Simulation summary

* anatase TiO$_2$:Ta (I41/amd) with Ta_Ti on 3.12% of Ti sites, 9.1×10²⁰ cm⁻³, periodically repeated neutral dopants, lattice constants fixed at the undoped r2SCAN values, no SOC: r2SCAN meta-GGA (remark: not checked against measurements) Fermi level above the conduction band edge (undoped host with as many electrons in rigid bands) 0.317 eV, density of states at the Fermi level (undoped host with as many electrons in rigid bands) 5.3e+21 per eV per cm³
* GaN (P63mc) with Ti on 2.78% of the Ga sites (1.2×10²¹ cm⁻³), periodic array of neutral dopants, at the undoped r2SCAN lattice, site symmetry m, no spin-orbit coupling: LAK on r2SCAN geometries (remark: not checked against measurements; another form is close in energy, and other methods may prefer it; dopant states pin the Fermi level, so the carrier count is an estimate) Fermi level above the conduction band edge 0.275 eV
* heavily doped AlP (F-43m) with 1.56% substitution of Al by Sn ([Sn] = 3.8×10²⁰ cm⁻³), periodically repeated neutral dopants, lattice constants fixed at the undoped r2SCAN values, no SOC: LAK on r2SCAN geometries (remark: not checked against measurements) Fermi level above the conduction band edge (undoped host with as many electrons in jellium) 0.214 eV
* wurtzite-phase CdS (P6_3mc) with an I concentration of 5.5×10²⁰ cm⁻³ (2.78% of the S sites), without spin-orbit coupling, r2SCAN+rVV10 cell size and shape kept as before doping, periodically spaced neutral dopants: r2SCAN meta-GGA (remark: not checked against measurements) Fermi level above the conduction band edge (undoped host with as many electrons in rigid bands) 0.946 eV, density of states at the Fermi level (undoped host with as many electrons in rigid bands) 1.3e+21 per eV per cm³
* Bi-doped Si$_3$Ge (P-4m2, 3.12% of Ge sites substituted, 3.8×10²⁰ cm⁻³), ordered alloy, neutral dopants in a periodic supercell, undoped r2SCAN lattice parameters, without SOC: HSE06 on r2SCAN geometries (remark: not checked against measurements; the Fermi level is uncertain; the sampled k-points may miss some valleys) Fermi level above the conduction band edge 0.335 eV
* R3m InGaZnO$_4$ with Ge substituted for 4% of the Zn atoms (4.9×10²⁰ cm⁻³), periodically doped crystal, Ga and Zn segregated by layer, neutral dopants, cell held at the pristine r2SCAN size and shape, no spin-orbit interaction: LAK on r2SCAN geometries (remark: not checked against measurements) Fermi level above the conduction band edge 1.105 eV
* cubic BN (F-43m) with Sn on 6.25% of the B sites (5.3×10²¹ cm⁻³), periodic array of neutral dopants, at the undoped r2SCAN lattice, no spin-orbit coupling: LAK on r2SCAN geometries (remark: not checked against measurements) Fermi level above the conduction band edge (undoped host with as many electrons in rigid bands) 1.097 eV, density of states at the Fermi level (undoped host with as many electrons in rigid bands) 8.2e+21 per eV per cm³
* heavily doped BAs (F-43m) with 1.56% substitution of B by Si ([Si] = 5.7×10²⁰ cm⁻³), periodically repeated neutral dopants, lattice constants fixed at the undoped r2SCAN values, no SOC: TASK on r2SCAN geometries (remark: not checked against measurements) Fermi level above the conduction band edge (undoped host with as many electrons in jellium) 0.205 eV